{"formula": "Si on Hf's site near the interface of monoclinic HfO2(001) on amorphous SiO2", "case": "interface 2 + 0.4 Å into m-HfO2, 7 oxygen neighbours", "xc": "hybrid DFT (HSE06)", "remark": "one site in one model; a metastable level; includes a wider rearrangement of the stack; this method missed its lab check; includes rebonding", "vertical charge-transition level from -1 to 0, measured from the m-HfO2 valence-band maximum [eV]": 4.13, "relaxation energy after the vertical transition from charge -1 to 0 [eV]": 1.34, "ΔQ between the relaxed geometries of charge states 0 and -1 [amu^½ Å]": 10.1}